{"formula": "a-GaZnO (Ga:Zn = 2:1)", "case": "Ga atom (bonded to 4 O; 3.39 Å from the defect) at interstitial H (charge -1; as a hydroxyl; nearest metals Ga at 2.4 Å, Ga at 2.5 Å, Ga at 2.6 Å, Ga at 2.8 Å and Zn at 3.0 Å)", "xc": "DFT-r2SCAN", "remark": "not checked against measurements; a learned potential made the glass; metals trap two of the electrons; includes a lasting rearrangement of the glass; without the cell's charged background, about 0.2 eV higher per unit of positive charge; with the core hole its sign may differ", "Ga 1s BE shift (initial state only) vs. mean Ga BE of the defect-free film [eV]": 0.01, "Ga 1s binding energy shift without final-state effects, relative to the same atom in the absence of the defect [eV]": -0.07}
{"formula": "amorphous 3:2:1 indium-gallium-zinc oxide", "case": "Ga atom (bonded to 4 O; to 5 O without the defect; 2.32 Å from the defect) at an O vacancy with one H 2.4 Å away (charge -1; as H on metal; the missing O was bonded to 1 In, 1 Ga and 2 Zn; the metals nearest to the vacant site are In at 1.7 Å, In at 1.9 Å, Ga at 2.5 Å, In at 2.5 Å and In at 3.4 Å)", "xc": "DFT-r2SCAN", "remark": "not checked against measurements; a learned potential made the glass; it may ionize in a larger cell; metals trap two of the electrons, and in HSE06 such forms are almost never as stable as charge +1; without the cell's charged background, about 0.2 eV higher per unit of positive charge; with the core hole its sign may differ", "Ga 1s BE shift (initial state only) vs. mean Ga BE of the defect-free film [eV]": 0.57, "Ga 1s binding energy shift without final-state effects, relative to the same atom in the absence of the defect [eV]": 0.11}
{"formula": "a-InGaO (In:Ga = 1:5)", "case": "Ga atom (bonded to 5 O; 3.76 Å from the defect) at an O vacancy with one H 2.9 Å away (charge -1; as H on metal; the missing O was bonded to 4 Ga; the metals nearest to the vacant site are Ga at 1.4 Å, Ga at 1.5 Å, Ga at 2.4 Å, Ga at 3.5 Å and Ga at 3.8 Å)", "xc": "DFT-r2SCAN", "remark": "not checked against measurements; a learned potential made the glass; metals trap two of the electrons, and in HSE06 such forms are almost never as stable as charge +1; without the cell's charged background, about 0.2 eV higher per unit of positive charge; with the core hole its sign may differ", "Ga 1s BE shift (initial state only) vs. mean Ga BE of the defect-free film [eV]": -0.12, "Ga 1s binding energy shift without final-state effects, relative to the same atom in the absence of the defect [eV]": 0.11}
{"formula": "amorphous 1:4:1 indium-gallium-zinc oxide", "case": "Ga atom (with a share of the trapped electrons; neighbours O at 1.96, 2.05, 2.05 and 2.16 Å; nearest metal Ga at 2.88 Å; 1.78 Å from the defect) at an O vacancy (charge 0; the missing O was bonded to 1 In and 2 Ga; nearest metals Ga at 1.8 Å, In at 1.8 Å, Ga at 2.6 Å, Ga at 3.3 Å and Ga at 3.3 Å)", "xc": "DFT-r2SCAN", "remark": "not checked against measurements; a learned potential made the glass; with the core hole its sign may differ", "Ga 1s BE shift (initial state only) vs. mean Ga BE of the defect-free film [eV]": 0.28, "Ga 1s binding energy shift without final-state effects, relative to the same atom in the absence of the defect [eV]": 0.33}
{"formula": "melt-quenched amorphous InGaZnO4 (quench rate 3 K/ps)", "case": "Ga atom (bonded to 5 O; 2.60 Å from the defect) at interstitial H (charge +1; as a hydroxyl; nearest metals Ga at 2.3 Å, Ga at 2.6 Å, In at 2.8 Å, Zn at 2.9 Å and In at 3.0 Å)", "xc": "DFT-r2SCAN", "remark": "not checked against measurements; a learned potential made the glass; includes a lasting rearrangement of the glass; without the cell's charged background, about 0.2 eV higher per unit of positive charge; with the core hole its sign may differ", "Ga 1s BE shift (initial state only) vs. mean Ga BE of the defect-free film [eV]": -0.41, "Ga 1s binding energy shift without final-state effects, relative to the same atom in the absence of the defect [eV]": -0.29}
{"formula": "amorphous Ga-Zn oxide (Ga:Zn = 1:5)", "case": "Ga atom (bonded to 4 O; 3.63 Å from the defect) at an O vacancy with one H 2.5 Å away (charge -1; as H on metal; the missing O was bonded to 1 Ga and 3 Zn; the metals nearest to the vacant site are Ga at 1.6 Å, Zn at 1.6 Å, Zn at 1.7 Å, Zn at 2.5 Å and Ga at 3.2 Å)", "xc": "DFT-r2SCAN", "remark": "not checked against measurements; a learned potential made the glass; metals trap two of the electrons, and in HSE06 such forms are almost never as stable as charge +1; without the cell's charged background, about 0.2 eV higher per unit of positive charge; with the core hole its sign may differ", "Ga 1s BE shift (initial state only) vs. mean Ga BE of the defect-free film [eV]": 0.11, "Ga 1s binding energy shift without final-state effects, relative to the same atom in the absence of the defect [eV]": 0.26}
{"formula": "amorphous 1:1:2 indium-gallium-zinc oxide", "case": "Ga atom (bonded to 4 O; 3.80 Å from the defect) at an O vacancy holding one H (charge -1; as H on metal; the missing O was bonded to 2 Ga and 1 Zn; nearest metals Ga at 1.5 Å, Ga at 1.7 Å, Zn at 2.1 Å, Zn at 3.2 Å and Zn at 3.4 Å)", "xc": "DFT-r2SCAN", "remark": "not checked against measurements; a learned potential made the glass; metals trap two of the electrons, and in HSE06 such forms are almost never as stable as charge +1; without the cell's charged background, about 0.2 eV higher per unit of positive charge; with the core hole its sign may differ", "Ga 1s BE shift (initial state only) vs. mean Ga BE of the defect-free film [eV]": 0.22, "Ga 1s binding energy shift without final-state effects, relative to the same atom in the absence of the defect [eV]": -0.07}
{"formula": "Ga2O3 with an amorphous structure", "case": "Ga atom (bonded to 5 O and 1 H; to 4 O without the defect; 1.80 Å from the defect) at interstitial H (charge -1; as H on metal; nearest metals Ga at 1.7 Å, Ga at 1.8 Å, Ga at 2.6 Å, Ga at 2.9 Å and Ga at 3.2 Å)", "xc": "DFT-r2SCAN", "remark": "not checked against measurements; a learned potential made the glass; usually not the lowest form at this charge; without the cell's charged background, about 0.2 eV higher per unit of positive charge; with the core hole its sign may differ", "Ga 1s BE shift (initial state only) vs. mean Ga BE of the defect-free film [eV]": -0.34, "Ga 1s binding energy shift without final-state effects, relative to the same atom in the absence of the defect [eV]": -0.48}